Calculated properties

* Ti (titanium) (space group P6<sub>3</sub>/mmc), migration of the lithium interstitial: RPBE on r²SCAN geometries (remark: not checked against measurements; a lower path may be missing; activation energies built on it missed their lab check) migration barrier (along [001]) 0.14 eV, upper bound on the migration barrier (in all three dimensions) 0.38 eV
* NbN (niobium nitride) (space group P-6m2), yttrium diffusing by the vacancy mechanism, on Nb's site, paired with a vacancy of Nb: RPBE on r²SCAN geometries (remark: not checked against measurements; activation energies built on it missed their lab check) migration barrier (within the (001) plane) 2.94 eV, upper bound on the migration barrier (in all three dimensions) 3.18 eV, top of the highest hop in which the guest moves (above the lowest guest-vacancy pair) 1.54 eV
* diffusion of the interstitial B along the (103)[010] symmetric tilt grain boundary in C11b MoSi2: RPBE (remark: not checked against measurements) migration barrier (along [010]) 2.53 eV, migration barrier (along [-301]) 2.60 eV, migration barrier in the easiest direction minus the bulk's 0.73 eV, migration barrier in the easiest direction minus the bulk's, plus the segregation energy 0.08 eV
* NbSi<sub>2</sub> (niobium disilicide) (space group P6<sub>2</sub>22), zirconium diffusing by the vacancy mechanism, on Nb's site, paired with a vacancy of Nb: PBEsol on r²SCAN geometries (remark: not checked against measurements; an upper bound; activation energies built on it missed their lab check) migration barrier (along [001]) 4.92 eV, upper bound on the migration barrier (in all three dimensions) 5.13 eV, top of the highest hop in which the guest moves (above the lowest guest-vacancy pair) 3.98 eV
* cubic scandium oxide (space group Ia-3), scandium-vacancy-assisted migration of scandium-site magnesium, path: the lowest for long-range travel, charge -4: HSE (remark: the pair may not be bound; not checked against measurements) migration barrier 2.42 eV
* InP (indium phosphide), migration of the hafnium interstitial, path: the lowest for long-range travel, charge +2: HSE migration barrier 1.39 eV
* Au (gold) (space group Fm-3m), silver diffusing by the vacancy mechanism, on Au's site, paired with a vacancy of Au: PBEsol on r²SCAN geometries (remark: not checked against measurements) migration barrier (in all three dimensions) 0.68 eV, top of the highest hop in which the guest moves (above the lowest guest-vacancy pair) 0.67 eV, solute-vacancy binding energy (positive if they attract) -0.01 eV
* WSi2 (space group I4/mmm), Nb migration by the interstitial mechanism: optB86b-vdW on r²SCAN geometries (remark: not checked against measurements) migration barrier (within the (001) plane) 1.87 eV, upper bound on the migration barrier (in all three dimensions) 3.55 eV, energy of the true interstitial above the lowest form, where it takes a host atom's site 0.60 eV, migration barrier as a true interstitial, never resting on a host atom's site 1.35 eV